According to PBEsol, ZnRu3Si2 in P4/mmm has a D(E) averaged from about 0.4 eV below to about 0.4 eV above EF of 0.567 states/eV per atom.

According to PET-OMat-S (machine-learned potential), RhCo4 in I4/m has a mean atomic volume of 12 A^3/atom.